{"formula": "interstitial H at the coincidence interface of tetragonal MoSi2(110) with N-terminated TiN(111)", "case": "most stable site, one solute atom per 0.71 nm², matched at 4:9 surface cells, rotated by 0.1°, TiN strained by 0.9% and 0.6%", "xc": "r2SCAN", "remark": "an idealized interface, with no sites tried inside the TiN", "nearest N neighbor distance of the H solute [Å]": 1.02, "net Bader charge of the H solute [e]": 0.40, "Voronoi cell volume of the H solute [Å3]": 13.0}
{"formula": "hydrogen at the coincidence-lattice interface of rhodium (111) with the (0001) face of β-phase Si3N4", "case": "most stable site, one solute atom per 1.56 nm², matched at 25:3 surface cells, rotated by 30°, Si3N4 strained by 2% and 2%", "xc": "r2SCAN", "remark": "an idealized interface, with no sites tried inside the Si3N4", "nearest N neighbor distance of the H solute [Å]": 1.03, "net Bader charge of the H solute [e]": 0.36, "Voronoi cell volume of the H solute [Å3]": 9.1}